Crystal; Symmetry; Method; Result
orthorhombic Cs2HgCl4 (cesium tetrachloromercurate); Pnma; r2SCAN+rVV10; "energy above hull 17 meV/atom; cohesive energy 2.81 eV/atom; density 4.19 g/cm³; formation energy with spin-orbit coupling -1.729 eV/atom"
orthorhombic CaY2S3; Immm; r²SCAN; "nearest neighbours (Y–S) 2.77 Å; nearest neighbours (Ca–S) 2.78 Å"
ScZr2Au3; Cmmm; r²SCAN; "electrons per atom (filled shells, Sc 3d) 1.8; band centre from the Fermi level (filled shells, Sc 3d) -2.52 eV; electrons per atom (filled shells, Zr 4d) 3.1; band centre from the Fermi level (filled shells, Zr 4d) -2.26 eV; electrons per atom (filled shells, Au 5d) 9.5; band centre from the Fermi level (filled shells, Au 5d) -5.26 eV"
hexagonal UHCl2; P6_3/mmc; r2SCAN+rVV10; "electrons per atom (filled shells, U 6d) 1.7; band centre from the valence band top (filled shells, U 6d) -5.23 eV; electrons per atom (filled shells, U 5f) 3.2; band centre from the valence band top (filled shells, U 5f) -0.21 eV; electrons per atom (filled shells, H 1s) 1.0; band centre from the valence band top (filled shells, H 1s) -4.38 eV"
orthorhombic Sc7GaS5; Cmcm; r²SCAN; "states at the Fermi level per eV per atom of its element (Sc 3d) 0.94; states at the Fermi level per eV per atom of its element (Ga 4s) 0.015; states at the Fermi level per eV per atom of its element (Ga 4p) 0.20; states at the Fermi level per eV per atom of its element (S 3p) 0.057"
cubic BaSr3Cu; Pm-3m; r²SCAN; "shear modulus 9.5 GPa; Young's modulus 23.8 GPa; Poisson ratio 0.25; density 3.21 g/cm³; hydrostatic bulk modulus 15.9 GPa; universal anisotropy index 0.02"
monoclinic CuCrO2 (cuprous chromite); C2/m; r2SCAN+U; "mean Bader charge (Cu) 0.60 e; mean Bader charge (Cr) 1.85 e; mean Bader charge (O) -1.22 e"
tetragonal MnZn; P4/nmm; r²SCAN; "mean Bader basin volume (Mn) 13.8 Å³; mean Bader basin volume (Zn) 14.8 Å³"
tetragonal FePd5Te; P4/mmm; r²SCAN; "nearest neighbours (Pd–Te) 2.70 Å; nearest neighbours (Fe–Pd) 2.73 Å; nearest neighbours (Pd–Pd) 2.73 Å"
monoclinic Rb2LaBiTe4; P2/m; r2SCAN+rVV10 shifted to the HSE06 gap; "computed onset above band gap 0.24 eV; onset of direct absorption at 10 per μm 2.62 eV; direct absorption at 589 nm 0.00 per μm; efficiency of an ideal solar cell 0.5 μm thick by direct absorption 13.8 %"
Bi-2201 (Sr2Bi2CuO6); Cccm; r2SCAN+U+rVV10; volume 15.8 Å³/atom
RhPt2Cu; P4/mmm; r²SCAN; "absorption of a small sphere in water (400 to 700 nm) 12 μm²/μm³; absorption of a small sphere in water (700 to 1350 nm) 2.0 μm²/μm³"
tetragonal V2FePt; P4/mmm; r²SCAN; bulk modulus 217 GPa
SrCu2OSe; Cmcm; HSE; "computed least direct gap 0.60 eV; computed band gap with spin-orbit coupling 0.58 eV; computed least direct gap with spin-orbit coupling 0.58 eV"
tetragonal Cu4Au3; I4/mmm; r²SCAN; "absorption of a small sphere in water (400 to 700 nm) 29 μm²/μm³; absorption of a small sphere in water (700 to 1350 nm) 1.7 μm²/μm³"
trigonal NaLiSnF6; P-31c; r²SCAN; "electron mass (in the ab plane) 0.75 m_e; electron mass (along c) 0.80 m_e"